DFT results

missing oxygen atom near the interface of o-HfO$_2$(100) on a-SiO$_2$, 3.0 Å into the orthorhombic HfO2 from interface 2, at a site bonded to 4 Hf | HSE06 (remark: one site in one model; this method missed its lab check) | isotropic Hf-177 hyperfine coupling of the atom with the most spin (charge state -1) -27.6 MHz